Calculated properties

Task: estimate the r²SCAN+D4 result for Th2Se5 in #60.
Answer: energy of formation -1.80 eV per atom

Q: What does SCAN give for Cs2Hg6S7 in #102?
A: The energy of formation is -0.51 eV per atom.

Q: What does r²SCAN0 give for olivine Tm2ZnS4?
A: The energy of formation is -2.09 eV per atom.

Task: estimate the r²SCAN+D4 result for Ag5SbS4 in Cmc21.
Answer: energy of formation -0.18 eV per atom